DFT results

According to ωB97X-D3(BJ), the pre-reaction complex of the gas-phase ligand exchange WH3Cl2 + AlH3 → WH4Cl + AlH2Cl (2S+1 = 2) has an Al–Cl distance (bond formed in the reaction) of 4.08 Å and an Al-Cl MBO (bond formed on reaction) of 0.00.